We ran r²SCAN ΔSCF on r²SCAN+rVV10 geometries on an O atom (in Cl2HOV; bonded to H and V; donating an H bond to O) of the adsorbed product of the step O-VCl3* + H2O → O-VCl2(OH)* + HCl (earlier: VCl4 binds at O-H and loses Cl as HCl) on (101) face of alpha-cristobalite SiO2 carrying 4.9 hydroxyls per square nanometre as single silanols (coverage 0.61 per nm²) (remark: its lab check passed, but had no case like this; the product may have lower forms) and found that its BE(O 1s) relative to E_vac of the surface prior to adsorption (single-line experimental calibration) is 537.48 eV, its O 1s binding energy shift relative to the substrate peak is -0.49 eV, its initial-state component of the O 1s binding energy shift with respect to the substrate line is 0.44 eV and its final-state relaxation term in BE(O 1s) − BE(substrate O 1s) is -0.93 eV. We ran HSE06 ΔSCF on r²SCAN+rVV10 geometries on a surface O atom (bonded to H and 2 Hf, and to Hf of the adsorbate; donating an H bond to O; 0.5 Å below the adsorbate-free surface's top heavy atom) beside intact adsorbed HfCl4 on hydroxylated (001) surface of monoclinic HfO2 with 7.6 bridging OH groups per nm² (coverage 0.95 per nm²) (remark: its lab check passed, but had no case like this; partly dissociated, with a bond stretched by over 18%) and found that its BE(O 1s) relative to E_vac of the surface prior to adsorption (single-line experimental calibration) is 536.70 eV and its O 1s binding energy shift relative to the substrate peak is 1.39 eV.